Calculated properties

Calculations on the recoil ejection of F from the surface of aminated monoclinic HfO2(001), with 3.8 bridging NH2 and 3.8 bridging OH per nm², then modified (added HF: 5.7 per nm²) (kick along the outward normal to the F atom, which has 1 F-Hf bond to the surface and lies 2.32 Å below the highest atom, 1.06 nm² cell at 0 K) with PBEsol on r2SCAN geometries (remark: not checked against measurements) yield a frozen-atom removal energy (to take neutral F far away with every atom frozen) of 7.58 eV.